Crystal & Space group & System & Theory & Result \\
\hline
AuYSTe & R-3m & - & HSE06 & computed smallest direct gap 2.051 eV \\
Lu3HfPd4 & Cm & - & WC & density of states within about 0.2 eV of the Fermi level 0.564 states/eV per atom \\
cubic antiperovskite SnSr3O & - & +2.4% biaxial (001) strain at constant perpendicular cell length & r2SCAN & mean distance to the nearest neighbour 2.820 Å; shortest distance from Sn to its first shell of neighbours 3.683 Å; longest distance from Sn to its first shell of neighbours 3.727 Å \\
Mn2MgNAs & Cmcm & - & PBEsol & lowest optical phonon at the zone centre (negative if imaginary) 133.6 cm⁻¹ \\
InSrF6 & Fm-3m & - & r2SCAN & density of states within about 0.2 eV of the Fermi level 2.277 states/eV per atom \\
MoSiGe & P3_212 & +1.5% biaxial (0001) strain at constant perpendicular cell length & PET-MAD-S 1.6 (machine-learned potential) & lowest optical phonon at the zone centre (negative if imaginary) 141.9 cm⁻¹ \\
Ti2HfS5Se & P3m1 & - & optPBE-vdW & density of states within about 0.2 eV of the Fermi level 0.157 states/eV per atom \\
Al5ZrTaTi & P4/mmm & - & AM05 & formation energy -0.37 eV per atom \\